We ran PBEsol on tetragonal Ga$_{2}$SbN in P-4m2 (remark: doubtful: the cell and its end members may not have kept one structure) and found that its energy of mixing from GaSb and GaN in the F-43m structure is 458.7 meV/atom.